Calculated properties

When TaSi3C4 [P3m1] is calculated with r²SCAN (remark: doubtful: the average over energy may be far from the value at the Fermi level itself, and can even change the other way), the N(E) within ~0.4 eV of E_F is 0.129 states/eV per atom.
When PtBe12 [#139] (+2.25% axial strain in the [001] direction) is calculated with GGA-PBE, the N(E) within ~0.4 eV of E_F is 0.155 states/eV per atom, the total energy per atom referenced to zero strain is 3.858 meV/atom and the uniaxial tensile stress (negative in compression) is 6.282 GPa.
We ran GGA-PBEsol on Os2B3C [#31] (under 8 GPa) and found that its N(E) within ~0.4 eV of E_F is 0.353 states/eV per atom.
We ran GGA-PBE on Co6LiP4 [#187] (biaxially strained by +3% in the (10-10) plane) and found that its N(E) within ~0.4 eV of E_F is 0.640 states/eV per atom, its total energy per atom referenced to zero strain is 21.58 meV/atom and its mean in-plane stress σ_∥ (positive = tensile) is 9.935 GPa.
When ordered Hf0.25Ti0.75Si2 [#44] is calculated with GGA-PBE, the N(E) within ~0.4 eV of E_F is 0.290 states/eV per atom.
We ran GGA-PBEsol on Ta5HfN6 [#187] and found that its N(E) within ~0.4 eV of E_F is 0.209 states/eV per atom.
When Al2TiHf3C2 [#156] is calculated with GGA-PBEsol, the N(E) within ~0.4 eV of E_F is 0.346 states/eV per atom.
When SnTe2 [#227] (+3% biaxial strain parallel to (001), zero out-of-plane strain) is calculated with r²SCAN, the N(E) within ~0.4 eV of E_F is 0.529 states/eV per atom.